LiTeF6 (Fm-3m) by r2SCAN-L -> formation energy per atom -2.21 eV atom⁻¹
In5PdSc (P4/mmm) by DFT (LDA) -> formation energy per atom -0.41 eV atom⁻¹
CdBa2SeO6 (Fm-3m) by DFT-PBEsol -> formation energy per atom -1.84 eV atom⁻¹
HgCuAgSiS4 (I-4) by hybrid DFT (HSE06) -> formation energy per atom -0.48 eV atom⁻¹
Pt3Ti2ZrGeSi2 (Cm) by PET-OMat-S (machine-learned potential) -> formation energy per atom -0.95 eV atom⁻¹
AuPtIrTi (Pmmm) by optB88-vdW -> formation energy per atom -0.55 eV atom⁻¹
SrRuIrSe6 (P312) by SevenNet-l3i5 (machine-learned potential) -> formation energy per atom -0.51 eV atom⁻¹
Zn5Pt3 (Cmmm) by DFT (r2SCAN) -> formation energy per atom -0.51 eV atom⁻¹
Pd3Zn2Sr (P6/mmm) by DFT-PBEsol -> formation energy per atom -0.63 eV atom⁻¹
KN3 (R-3m) by DFT (LDA) -> formation energy per atom -0.37 eV atom⁻¹; vs experiment: KN3 (I4/mcm): formation enthalpy -1.4 kJ/mol (298 K)
La4N3 (Pm-3m) by LAK -> formation energy per atom -1.28 eV atom⁻¹
GaIn3P2Sb2 (C2/m) by r2SCAN+SOC -> formation energy per atom -0.01 eV atom⁻¹
Cd2Li2PAs (R3m) by PBEsol+D3 (remark: doubtful: it includes the strain energy of another functional's geometry) -> formation energy per atom -0.48 eV atom⁻¹
GaTlPAs (R3m) by PET-MAD-S 1.6 (machine-learned potential) -> formation energy per atom -0.13 eV atom⁻¹
Pd4V3Ta (I4mm) by RPA@r2SCAN -> formation energy per atom -0.29 eV atom⁻¹
CuLaSi3 (I4mm) by PET-MAD-S 1.6 (machine-learned potential) -> formation energy per atom -0.45 eV atom⁻¹